Calculated properties

Q: What does r2SCAN+D3(BJ) give for Sn2PSe2 (R-3m) (-1.6% uniaxial strain along [11-20])?
A: The mean transverse strain is 0.448 %.

Task: estimate the r2SCAN result for ordered InSb0.5As0.5 (P-4m2, No. 115) (+0.5% uniaxial strain along [110]).
Answer: mean transverse strain -0.184 %

Q: What does HSE06 give for In2TiF6 (P-3m1) (+1.6% uniaxial strain along [1-100])?
A: The mean transverse strain is -0.810 %.

Task: estimate the r2SCAN result for Zr2Si (dizirconium silicide) (I4/mcm, No. 140) (+0.75% uniaxial strain along [001]).
Answer: mean transverse strain -0.178 %

Task: estimate the r2SCAN result for Ga4Al2PSb5 (P3m1, No. 156) (+1.5% uniaxial strain along [1-100]).
Answer: mean transverse strain -0.308 %

Task: estimate the HSE06 result for ordered Cd0.4Hg0.4Zn0.2Se (I-4m2, No. 119) (+2% uniaxial strain along [001]).
Answer: mean transverse strain -0.816 %

Q: What does r2SCAN give for NiAs-type niobium monosulfide (+3% uniaxial strain along [1-100])?
A: The mean transverse strain is -0.936 %.

Q: What does r2SCAN give for Pd8Te (I4/mmm) (+2.25% uniaxial strain along [110])?
A: The mean transverse strain is -1.032 %.

Task: estimate the PBEsol result for NbCo2 (P63/mmc) (-1% uniaxial strain along [0001]).
Answer: mean transverse strain 0.302 %

Q: What does r2SCAN give for Cu5Zn4In (P4/mmm, No. 123) (+0.8% uniaxial strain along [110])?
A: The mean transverse strain is -0.271 %.

Task: estimate the r2SCAN result for Ti2GaN (P63/mmc) (+0.8% uniaxial strain along [1-100]).
Answer: mean transverse strain -0.175 %

Q: What does r2SCAN give for TaTiCo3Cu (R3m, No. 160) (+1.6% uniaxial strain along [0001])?
A: The mean transverse strain is -0.427 %.